[r²SCAN] Mg3In2 (R-3m): Mg–In nearest-neighbor distance = 3.08 Å
[r²SCAN] Ti3Nb2Mn (P2_1/m, No. 11): Ti–Mn nearest-neighbor distance = 2.70 Å, first-neighbor distance r(Nb–Nb) = 2.76 Å, first-neighbor distance r(Ti–Ti) = 2.78 Å
[r²SCAN] perovskite SrRhO3 (Pnma, No. 62): Rh–O nearest-neighbor distance = 2.00 Å, Sr–O nearest-neighbor distance = 2.44 Å
[r²SCAN] Mg2Ag5Ga4 (Immm, No. 71): Ag–Ga nearest-neighbor distance = 2.59 Å, Mg–Ga nearest-neighbor distance = 2.87 Å
[r²SCAN] Mn2WSe4 (P1, No. 1): Mn–Se nearest-neighbor distance = 2.42 Å, W–Se nearest-neighbor distance = 2.51 Å
[r²SCAN] YNiRh (Imma, No. 74): first-neighbor distance r(Ni–Ni) = 2.50 Å, Ni–Rh nearest-neighbor distance = 2.58 Å, Y–Ni nearest-neighbor distance = 2.97 Å
[r²SCAN] La7Rh4Ir (Cm): La–Rh nearest-neighbor distance = 2.86 Å, La–Ir nearest-neighbor distance = 2.87 Å
[r²SCAN+rVV10] Ag5Sn2Se7 (C2, No. 5): Sn–Se nearest-neighbor distance = 2.53 Å, Ag–Se nearest-neighbor distance = 2.58 Å
[r²SCAN] PbZrO3 (P21/c): Zr–O nearest-neighbor distance = 2.03 Å, Pb–O nearest-neighbor distance = 2.24 Å
[r²SCAN+rVV10] RbYCuBr6 (P1, No. 1): Cu–Br nearest-neighbor distance = 2.44 Å, Y–Br nearest-neighbor distance = 2.69 Å, Rb–Br nearest-neighbor distance = 3.36 Å
[r²SCAN] CoNiGa2 (P4/mmm, No. 123): Co–Ga nearest-neighbor distance = 2.47 Å, Ni–Ga nearest-neighbor distance = 2.50 Å
[r²SCAN] Sc6GeC2S3 (C2/m, No. 12): Sc–C nearest-neighbor distance = 2.31 Å, Sc–S nearest-neighbor distance = 2.53 Å, Sc–Ge nearest-neighbor distance = 2.60 Å
[r²SCAN] LaFe2GeP (I4mm, No. 107): Fe–P nearest-neighbor distance = 2.30 Å, Fe–Ge nearest-neighbor distance = 2.41 Å, La–P nearest-neighbor distance = 3.19 Å
[r²SCAN] WNi9Sb2 (P4/mmm): first-neighbor distance r(Ni–Ni) = 2.51 Å, W–Ni nearest-neighbor distance = 2.51 Å, Ni–Sb nearest-neighbor distance = 2.58 Å
[r²SCAN] Y2ZrCu4Si4 (Immm, No. 71): Cu–Si nearest-neighbor distance = 2.38 Å, Zr–Si nearest-neighbor distance = 2.83 Å, Y–Cu nearest-neighbor distance = 2.90 Å
[r²SCAN] SrMgUO5 (C2/c, No. 15): Mg–O nearest-neighbor distance = 1.96 Å, U–O nearest-neighbor distance = 2.02 Å, Sr–O nearest-neighbor distance = 2.46 Å
[r²SCAN] Zn2In2Sn (P4/mbm): first-neighbor distance r(Zn–Zn) = 2.52 Å, Zn–Sn nearest-neighbor distance = 2.89 Å, Zn–In nearest-neighbor distance = 2.94 Å
[r²SCAN] Sr2Ga3Si (P-6m2, No. 187): first-neighbor distance r(Ga–Ga) = 2.45 Å, Ga–Si nearest-neighbor distance = 2.45 Å, Sr–Ga nearest-neighbor distance = 3.39 Å
[r²SCAN] Ni7PdPt4 (P-1, No. 2): Ni–Pt nearest-neighbor distance = 2.53 Å, first-neighbor distance r(Ni–Ni) = 2.56 Å, Ni–Pd nearest-neighbor distance = 2.60 Å
[r²SCAN+rVV10] CsRbPo5 (Cm, No. 8): first-neighbor distance r(Po–Po) = 3.10 Å, Rb–Po nearest-neighbor distance = 3.86 Å, Cs–Po nearest-neighbor distance = 3.88 Å
[r²SCAN+rVV10] BiSb2Te4 (R-3m, No. 166): Sb–Te nearest-neighbor distance = 3.02 Å, Bi–Te nearest-neighbor distance = 3.16 Å
[r²SCAN] BaPd2Si (P6_3/mmc, No. 194): Pd–Si nearest-neighbor distance = 2.54 Å, Ba–Pd nearest-neighbor distance = 3.33 Å
[r²SCAN] Zr4Co3Ge (Pm, No. 6): Co–Ge nearest-neighbor distance = 2.58 Å, Zr–Co nearest-neighbor distance = 2.63 Å
[r²SCAN+rVV10] Cs6InP3 (P2_1/m, No. 11): In–P nearest-neighbor distance = 2.51 Å, Cs–P nearest-neighbor distance = 3.50 Å, first-neighbor distance r(Cs–Cs) = 3.56 Å
[r²SCAN] SrMg11Au (C2/m, No. 12): Mg–Au nearest-neighbor distance = 2.85 Å, first-neighbor distance r(Mg–Mg) = 2.89 Å, Sr–Mg nearest-neighbor distance = 3.64 Å
[r²SCAN] Ba3Mo2O6N2 (R-3m, No. 166): Mo–N nearest-neighbor distance = 1.72 Å, Mo–O nearest-neighbor distance = 1.83 Å, Ba–N nearest-neighbor distance = 2.67 Å, Ba–O nearest-neighbor distance = 2.75 Å
[r²SCAN] Fe6CoNi (R-3m, No. 166): Fe–Co nearest-neighbor distance = 2.45 Å, first-neighbor distance r(Fe–Fe) = 2.45 Å, Fe–Ni nearest-neighbor distance = 2.47 Å
[r²SCAN+rVV10] Rb4KH5 (Immm): K–H nearest-neighbor distance = 2.86 Å, Rb–H nearest-neighbor distance = 2.92 Å
[r²SCAN] Zr2AgIn (P4/mmm): Zr–Ag nearest-neighbor distance = 3.01 Å, Zr–In nearest-neighbor distance = 3.12 Å
[r²SCAN] CaCuSb (P-6m2, No. 187): Cu–Sb nearest-neighbor distance = 2.55 Å, Ca–Sb nearest-neighbor distance = 3.27 Å, Ca–Cu nearest-neighbor distance = 3.28 Å
[r²SCAN+U+rVV10] CoMnBr4 (C2/m, No. 12): Co–Br nearest-neighbor distance = 2.61 Å, Mn–Br nearest-neighbor distance = 2.68 Å
[r²SCAN+rVV10] Ba4As2BrCl (P2/m): Ba–As nearest-neighbor distance = 3.22 Å, Ba–Cl nearest-neighbor distance = 3.43 Å, Ba–Br nearest-neighbor distance = 3.45 Å